| Formula | Symmetry | Case | Theory | Remark | Result |
|---|---|---|---|---|---|
| TaGaSr2O6 | I4/m | vacancy on the oxygen sublattice (VO), atomic position 4e: 0, 0, 0.25 | r²SCAN with HSE06 band edges | further charges may be stable | emission width at 300 K (hole capture at charge 0) 0.77 eV |
| (0001)-oriented Cu4BaAs2 surface | R-3m | Cu-terminated, with Cu and As beneath | r2SCAN | - | surface energy 0.8 J/m2 |
| (210)-oriented Nb3GaO9 surface | Pmc21 | terminated by 2 O, with O beneath | r2SCAN | - | filled surface states above valence top 0.47 eV; tensile surface stress averaged over directions 1.6 N/m |
| (110)-oriented GaGd3O6 surface | Cmc21 | O-terminated, with Gd, O and Ga beneath | r2SCAN | - | outer atoms move out from slab middle (O) -0.24 Å |
| PdSeO3 | C2/m | Pd vacancy | r²SCAN+rVV10 with HSE06 band edges | - | transition level above valence band (0/-1) 0.43 eV; transition level below conduction band (0/-1) 1.76 eV; transition level above valence band (-1/-2) 0.57 eV; transition level below conduction band (-1/-2) 1.62 eV |
| ordered Hf0.5Zr0.5O2 | Pc | aluminum–aluminum defect pair (AlZr–AlZr), ordered mixed crystal | HSE06 | the host may rearrange around Al_Zr–Al_Zr(0) | metastable transition level above valence band (0/-1) 1.96 eV; metastable transition level below conduction band (0/-1) 3.62 eV |
| (103)-oriented Sc2Ba3O7 surface | I4/mmm | O-terminated, with Ba beneath | r2SCAN | - | work function 4.5 eV |
| (110)-oriented Al2GeTe surface | I-42d | Al-terminated, with GeTe beneath | r²SCAN+rVV10 | - | empty surface states below conduction bottom 0.44 eV; tensile surface stress averaged over directions 0.7 N/m |
| (100)-oriented TiSi2O6 surface | C2/c | terminated by a half layer of O, with Si, a half layer of O and O beneath | r2SCAN | - | outer atoms move out from slab middle (O) -0.03 Å |
| Cu2CdSiSe2S2 | Pmn21 | disordered solid solution | HSE06 | - | computed band gap with spin-orbit coupling 1.91 eV; computed gap bowing 0.14 eV |
| powellite (MoCaO4) | - | fluorine on the oxygen site (FO) | r²SCAN with HSE06 band edges | further charges may be stable | unpaired electrons (charge +1) 0.00; unpaired electrons (charge 0) 1 |
| Co2FeAl | Fm-3m | dilute Rh solute | r2SCAN | it replaces Co | heat of solution at saturation 0.57 eV; change of volume 5.1 Å³ per solute atom; solute moment 0.3 μB |
| (101)-oriented Os2YbSi2 surface | I4/mmm | Yb-terminated, with Os beneath | r2SCAN | - | work function 3.0 eV |
| LiAsF6 | R-3 | arsenic self-interstitial (As_{i}), Δμ at the growth limit of lowest defect ΔHf | r²SCAN with HSE06 band edges | further charges may be stable | formation energy with Fermi level at valence band top (charge +1) -2.65 eV |
| SrIrGe3 | I4mm | (101) surface, ending in Sr over Ge and Ir | r2SCAN | - | work function 2.2 eV |
| Hf3ZrO8 | I-42m | Nb on Zr's site | HSE06 | - | emission width at 300 K (hole capture at charge 0) 0.71 eV |
| Ir6Ba7O19 | C2/m | - | r2SCAN | - | nearest neighbours (Ir–O) 1.99 Å; nearest neighbours (Ba–O) 2.61 Å |
| Mg3HgO4 | Cmmm | O vacancy, site 4h at 0.22 0 0.5, in equilibrium with the phases into which the crystal would decompose | r²SCAN with HSE06 band edges | further charges may be stable | formation energy with Fermi level in mid gap 1.55 eV |
| bixbyite In2O3 | Ia-3 | molybdenum–silicon defect pair (MoIn–SiIn) | r2SCAN | - | binding energy (positive if they attract) (Mo_In(+3) + Si_In(+1) → Mo_In–Si_In(+4)) -0.39 eV; binding energy (positive if they attract) (Mo_In(+2) + Si_In(+1) → Mo_In–Si_In(+3)) -0.14 eV; binding energy (positive if they attract) (Mo_In(+1) + Si_In(+1) → Mo_In–Si_In(+2)) -0.10 eV |
| CdAg2GeTe3Se | Cm | vacancy on the silver sublattice (VAg), Δμ at the growth limit of lowest defect ΔHf | r²SCAN+rVV10 with HSE06 band edges | - | formation energy with Fermi level at valence band top (charge 0) 0.42 eV; formation energy with Fermi level at valence band top (charge -1) 0.46 eV |
| (010)-oriented ordered CdTe0.75S0.25 surface | Pmn21 | Cd2Te2-terminated, with CdS beneath, from the bulk band edges | r²SCAN+rVV10 | - | ionization energy 5.7 eV |
| Cs2SnSe2S | C2/m | neutral Cs vacancy, site 4i at 0.3 0 0.18, Cs-rich | r²SCAN+rVV10 | - | unrelaxed formation energy 4.50 eV; change of net moment 0.8 μB |
| SrNi2F6 | P-31m | (10-11) surface, ending in F over F and Ni | r²SCAN+U | - | surface energy 0.6 J/m2 |
| hexagonal Y2O3 | P-3m1 | hydrogen in an interstitial position (H_{i}) | HSE06 | - | transition level above valence band (+1/-1) 3.47 eV; transition level below conduction band (+1/-1) 2.27 eV |